{"compound": "trigonal K2Hg7", "space_group": "#164", "method": "PBEsol", "DOS within ~0.4 eV of E_F [states/eV per atom]": 0.355}